First-principles data

compound, symmetry, method, Hill shear modulus [GPa], VRH Young's modulus [GPa], polycrystalline Poisson's ratio ν (Hill average), longitudinal sound velocity vl (polycrystalline) [km/s], transverse elastic wave velocity in the polycrystal [km/s], Debye characteristic temperature from elastic data [K]
monoclinic AlTl₃Ca₂, Cm, MACE-MPA-0 (machine-learned potential), 13.48, 35.65, 0.323, 2.677, 1.370, 150.9